MVS predicts that Ba2Lu2O5 [Ima2] has a calculated Eg (direct) of 2.845 eV.